| Formula | Symmetry | Case | Theory | Remark | Result |
|---|---|---|---|---|---|
| ReYBa2O6 | #225 | - | r2SCAN meta-GGA | - | partial DOS of Ba 5d states at EF per eV and Ba atom 0.090; partial DOS of Y 4d states at EF per eV and Y atom 0.052; partial DOS of Re 5d states at EF per eV and Re atom 2.29; partial DOS of O 2p states at EF per eV and O atom 0.23 |
| BaFeSe2O8 | #2 | - | r²SCAN+U | - | n(Ba 5p) per atom summed over filled states 6.0; occupied Ba 5p band center relative to the valence band maximum -12.34 eV; n(Fe 3d) per atom summed over filled states 6.1; occupied Fe 3d band center relative to the valence band maximum -3.32 eV; n(Se 4p) per atom summed over filled states 1.4; occupied Se 4p band center relative to the valence band maximum -7.35 eV |
| Cr3SBr7 | #156 | - | r²SCAN+U+rVV10 shifted to the HSE06 gap | - | refractive index for 589 nm light polarised normal to the c axis 2.51; refractive index n in the crystallographic c direction at λ = 589 nm 2.34 |
| Pt2MgLi2O6 | #12 | - | r2SCAN meta-GGA | - | dNN(Pt–O) 2.01 Å; dNN(Mg–O) 2.02 Å; dNN(Li–O) 2.11 Å |
| Sn2LaSb | #123 | - | r²SCAN+rVV10 | - | bulk modulus K 61 GPa |
| CsUOSe2 | P21/m | - | r²SCAN+rVV10 | - | magnitude of ms(U) with SOC 0.76 μ_B |
| LaMgTe2 | Amm2 | - | r²SCAN+rVV10 | - | dNN(Mg–Te) 2.76 Å; dNN(La–Te) 3.20 Å |
| TbNaF4 | #141 | - | r2SCAN meta-GGA | 4f levels left out | energy above the convex hull 27 meV atom⁻¹; density ρ 5.43 g/cm^3 |
| Au5La6Ge | #71 | - | r2SCAN meta-GGA | - | heat of formation -0.8 eV/atom |
| OsLu2B6 | #55 | - | r2SCAN meta-GGA | - | theoretical energy gap including spin-orbit interaction 0.00 eV |
| Ga2InF9 | #150 | - | r2SCAN meta-GGA | - | modulus of rigidity (G) 35.9 GPa; elastic modulus 76.1 GPa; Poisson's ratio σ 0.06; density ρ 4.65 g/cm^3; B 18.0 GPa; universal anisotropic index 4.4 |
| In3RhTi12 | #123 | - | r2SCAN meta-GGA | - | dNN(Ti–Rh) 2.72 Å; Ti–Ti nearest-neighbor distance 2.72 Å; dNN(Ti–In) 2.93 Å |
| Pt6MnGe | #123 | - | r2SCAN meta-GGA | - | modulus of rigidity (G) 72.9 GPa; elastic modulus 197 GPa; Poisson's ratio σ 0.35; density ρ 17.8 g/cm^3; B 226 GPa; universal anisotropic index 0.24 |
| CsPuIrO6 | C2/m | 193Ir Mössbauer spectrum | r2SCAN meta-GGA | - | iridium isomer shift referenced to metallic iridium 0.38 mm/s |
| BiGaBa2Sb | #59 | - | HSE06 hybrid DFT | - | theoretical VBM–CBM gap 0.0 eV |
| Ga2PdFe | #123 | - | r2SCAN meta-GGA | - | theoretical VBM–CBM gap 0.0 eV |